{"formula": "Mo", "sg": "Im3̄m", "case": "pair of substitutional titanium (replacing molybdenum) and interstitial boron atoms, 108-site supercell, 4.81 Å apart, sharing 1 host neighbour, B beside 6 Mo", "xc": "r2SCAN", "relaxation volume change ΔV_rel on pairing [Å³]": 0.0, "greatest distance moved by a host atom [angstrom]": 0.43, "Bader charge on Ti [e]": 1.23, "shortest titanium-molybdenum distance [angstrom]": 2.71, "displacement of Ti from the ideal lattice site [angstrom]": 0.10, "Bader charge on B [e]": -1.00}
{"formula": "Cu", "sg": "Fm-3m", "case": "Ni-B pair (Ni on Cu's site and interstitial B), 108-site supercell, 1.84 Å apart, sharing 4 host neighbours, B beside 5 Cu", "xc": "r2SCAN", "relaxation volume change ΔV_rel on pairing [Å³]": -0.1, "greatest distance moved by a host atom [angstrom]": 0.16, "Bader charge on Ni [e]": -0.10, "shortest nickel-copper distance [angstrom]": 2.45, "displacement of Ni from the ideal lattice site [angstrom]": 0.15, "Bader charge on B [e]": -0.19}